Simulation summary

When RbV₂O₅ (Pmmn, no. 59) is calculated with DFT (PBEsol), the K0 is 43 GPa.
When ordered Mg₂Sn₀.₅Si₀.₅O₄ (F4̄3m, no. 216) is calculated with MACE-MPA-0 (machine-learned potential), the K0 is 158 GPa.
When RuCo (Cm) is calculated with PET-OMat-S (machine-learned potential), the K0 is 193 GPa.
When TiTaGeSi₃ (C222, no. 21) is calculated with PET-OMat-S (machine-learned potential), the K0 is 152 GPa.